antipolar Pbca phase of ZrO2 with 3.12% of the cations replaced by Y, another 3.12% by Sc and 1.56% of the O atoms removed for charge compensation, fully relaxed, single Zr30YScO63 SQS / r2SCAN+rVV10 (remark: not checked against measurements) / total energy difference with respect to the polar Pca2_1 polymorph -9.6 meV per formula unit
Ge(100)-(2×1):Cl with one Cl on each dimer atom, etch step (*Ge)GeCl3 → *GeCl + GeCl2(g) (GeCl2 leaving; once the site has reacted with 2 Cl2), surface unit cell of 1.28 nm² / transition-state theory on RPBE//r2SCAN+rVV10 (remark: r2SCAN+rVV10 missed its lab check on barriers; includes the strain of a crowded layer) / log10[k(25 °C)/s⁻¹] for crossing the barrier 7.0 / log10[k(250 °C)/s⁻¹] for crossing the barrier 9.5 / log10[k(600 °C)/s⁻¹] for crossing the barrier 10.8
amorphous Si3N4 surface with 4.3 NH2 nm⁻² and 4.3 NH nm⁻², tricarbonyl(cycloheptatriene)molybdenum adsorbed on a full inhibitor layer of butanal (bound by butanal → C4H8O*; 0.9 per nm²), 1.16 nm² surface unit cell / ωB97M-V//r2SCAN+rVV10 (remark: not checked against measurements; one patch of a glass that a learned potential made; the slab has a lower form) / E_ads of the molecule (negative = bound) -0.98 eV
α-quartz SiO2 in P3221, Sc on Si's site, charge +1, spin 1, about C1 symmetry, nucleus: O with 2 Si at 1.62 Å, 5.2 Å from the atom with the most spin / HSE06 (remark: a lower, rearranged state exists) / oxygen-17 hyperfine interaction tensor eigenvalue closest to zero 7.51 MHz / ¹⁷O A-tensor eigenvalue of intermediate magnitude 7.59 MHz / oxygen-17 hyperfine interaction tensor eigenvalue farthest from zero -21.5 MHz / core contribution to the ¹⁷O Fermi contact term 8.03 MHz
amorphous InGaZnO4 of low density (5.53 g/cm³), Zn atom (bonded to 4 O at 1.91 to 1.98 Å), defect-free, quenched sample 6 / r2SCAN with semicore states (remark: such values missed their lab check; a learned potential made the glass; the sign means little, as η is near 1) / zinc-67 quadrupolar coupling C_Q 13.0 MHz
NbSi2 in P6_222, hexagonal, off-stoichiometric, +0.2 at.% Si / PBEsol + dilute-defect thermodynamics (remark: the same calculation in r2SCAN missed its lab check on diffusion in compounds) / Q_eff (Si vacancy, ∥ c, 300 °C), formation plus migration 4.42 eV / Ea = E_f + Em for diffusion along [001] mediated by Nb antisite-vacancy pairs at 300 °C, effective value 10.35 eV / effective activation energy of Nb interstitial diffusion along the c axis at 300 °C (formation + migration) 8.97 eV / effective activation energy of Si interstitial diffusion along the c axis at 300 °C (formation + migration) 2.79 eV
TiN(001)/a-Al2O3/TiN(001) MIM structure with 5.2 added oxygen atoms per nm², mean line of the regular O atoms 3 to 5.5 Å from the metal in the amorphous Al2O3 in a stack / LAK ΔSCF on r2SCAN geometries (remark: one small model of the interface; the stack has a lower, rebuilt form; the oxide's binding energies are probably too high) / O 1s CEBE (zero at EF, scale calibrated to one measured line) 530.79 eV
CoSi2 in Fm-3m, cubic, C1 (fluorite) structure, balanced biaxial tensile strain in (110), out-of-plane lattice spacing relaxed / r2SCAN / length of the most stretched Si–Si bond at 0% biaxial strain 2.656 angstrom / length of the most stretched Si–Si bond at 0.8% biaxial strain 2.704 angstrom / length of the most stretched Si–Si bond at 2% biaxial strain 2.779 angstrom / length of the most stretched Si–Si bond at 4% biaxial strain 2.916 angstrom
otherwise uncovered (2×1) Si(001) with SB steps in the rebonded configuration, reaction CH3* + H* → CH4(g) (recombinative desorption) at two neighbouring rebonded atoms at a step's foot (Si-CH3 and Si-H), surface cell area 4.73 nm² / r2SCAN+rVV10 (remark: not checked against measurements; a structure isn't fully relaxed; other bonds change too; the steps were kept buckled, though a level form with spins is lower in some methods) / net reaction energy to the desorbed, separated products 2.06 eV / reaction energy to the adsorbed products, before desorption 1.90 eV
a shorted capacitor of tetragonal (P4mm) KNbO3 (001) between Pd(001) electrodes, 16 cation planes thick, ending in NbO2 below and KO above, fcc Pd strained to fit the film, abrupt single-domain model, polarized toward the top interface, at the interface that the polarization points toward / r2SCAN+rVV10 (remark: not checked against measurements) / height of the first electrode layer above the film's outermost cations 2.57 angstrom / first-layer buckling of the electrode 0.38 angstrom / net Bader charge on the half of the electrode adjacent to the interface 0.25 e/nm² / ⟨q_Bader⟩ of the film's outermost O atoms -1.12 e / maximum O–cation rumpling at the film's termination (positive for O outward) 0.07 angstrom
wurtzite-type ZnO with beryllium substituted on 8.33% of the cation sites, (0001) film, εxx = εyy = -1%, single SQS cell (Zn44Be4O48), single ferroelectric domain / r2SCAN+rVV10 (remark: not checked against measurements) / e33 1.16 C/m2 / e31 -0.73 C/m2 / e15 -0.56 C/m2 / piezoelectric stress constant e31,f of a clamped thin film -1.28 C/m2
gas-phase reaction CH3NHCHCH2 → CH3NCHCH2 + H / PBE0-D3(BJ) (remark: not checked against measurements) / reaction enthalpy at 298 K 346.1 kJ/mol / reaction entropy at 298 K and 1 bar 112 J/(mol K)
Cl_O substitution in the TaN(001)/amorphous HfO2/TaN(001) sandwich containing 4.8 extra O per nm², site coordinated to 2 Hf and 1 Ta, 2.0 Å from the electrode's surface plane at interface 1, 8.0×10¹³ cm⁻² / LAK (remark: one site in one model; includes a wider rearrangement of the stack; not checked against measurements) / defect formation energy at the electrode Fermi level, referenced to Cl2 and O2 molecules 3.69 eV
Ag_Mo in Mo(110) (site depth 2.1 Å) / rev-vdW-DF2 (remark: this method missed its lab check on pure metals) / Ag_Mo defect formation energy with chemical potentials from solid Ag and solid Mo 1.93 eV / E_segr from a like site at 4.4 Å depth to this site (negative if exothermic) 0.08 eV
zincblende AlAs, iridium at the aluminum position / HSE06 (remark: a charge may not be stable) / upper limit of the stable charge-state range 2 e
gas-phase reaction Pb(NMe2)3 → Pb(NMe2)2 + NMe2 / a collision-limit estimate on ωB97M(2)//PBE0-D3(BJ) (remark: not checked against measurements; at the collision or kT/h limit) / maximum possible log10 k∞ at 200 °C, k∞ in s⁻¹ 13.0 / maximum possible log10 k∞ at 300 °C, k∞ in s⁻¹ 13.1
NiSi in Pnma, He migration by the interstitial mechanism, on the way He takes a site of Si and pushes that atom out / r2SCAN (remark: not checked against measurements) / 3D migration energy barrier Em without zero-point correction 1.04 eV / migration energy for three-dimensional diffusion including zero-point energy 0.98 eV
zincblende SiGe, silicon vacancy defect, ordered alloy, charge state -2, S = 1, approximate C3v symmetry / PBEsol on HSE06 geometries (remark: the ground state is unsure) / net spin magnetization summed over all Ge sites 1.17 electrons / net spin magnetization summed over all Si sites 0.83 electrons
aqueous cleavage of the Si-O bond of Si(OSiH3)2(OH)-OSiH3 (a cluster model of SiO2) by water (helped by acetic acid), associative attack at 1 molar etchant, with 3 more water molecules included explicitly / LC-ωPBE-D3(BJ)/SMD//B3LYP-D4 (remark: this method missed its lab check; the change with temperature is unreliable) / log10 of the pseudo-first-order Eyring rate constant per bond in s⁻¹ at 80 °C and 1 mol/L etchant -1.0
C in Fd-3m, cubic, magnesium at a substitutional site, charge 0, spin 1, about C3v symmetry, nucleus: C with 4 C at 1.48 to 1.56 Å, 1.48 Å from the atom with the most spin, mean of 3 alike / r2SCAN on HSE06 geometries / ∫(ρ↑ − ρ↓) dV over the atom's Voronoi cell 0.000 electrons
aqueous conversion of [Pb(H3SiO4)(H2O)3]⁺ (distorted seesaw, singlet, ligand bound by 1 O, protonated at O ×3) to [Pb(H3SiO4)(H2O)2]⁺ (trigonal pyramidal, singlet, ligand bound by 1 O, protonated at O ×3), balanced by liquid water; ligand, in any protonation state: silicate / PBE0-D3(BJ)/SMD//B3LYP-D4 with no outer waters (remark: not checked against measurements) / standard ΔG at 25 °C -4.7 kJ/mol
gaseous Bi(OtBu)3, name: tris(tert-butoxo)bismuth / ωB97X-D3(BJ) / q_Hirshfeld(Bi) 0.66 e / least positive Hirshfeld charge on one tert-butoxo ligand -0.25 e / most positive Hirshfeld charge on one tert-butoxo ligand -0.20 e
nickel at the coincidence-lattice interface between the (001) faces of Mo and TiN, one solute atom per 0.79 nm², with TiN strained -0.7% and -0.7% to fit a 8:9 surface-cell match at 45° rotation / r2SCAN (remark: not checked against measurements; an idealized interface, with no sites tried inside the TiN) / E_seg,FS (solute, bulk Mo substitutional site to TiN fracture surface, negative if bound) 1.24 eV
SiN:H (amorphous, H content 20 at.%, model Si44N62H26), reaction Si-H + H2O → Si-OH + H2 of one molecule with one Si-H bond, cleavage of one 1.49 Å bond chosen for a low-lying transition state, between an attacked Si bonded to 1 H and 3 N and a leaving H bonded to 1 Si / r2SCAN+rVV10 (remark: the glass is a bond-switching model) / ZPVE contribution to the reactant-complex energy (w.r.t. the infinitely separated molecule and glass) 0.12 eV / zero-point energy correction to the transition-state energy relative to the free gas and the empty glass -0.02 eV / vibrational zero-point term in the reaction energy (starting from the free molecule and the gas-free glass, ending with the by-product as free gas) -0.14 eV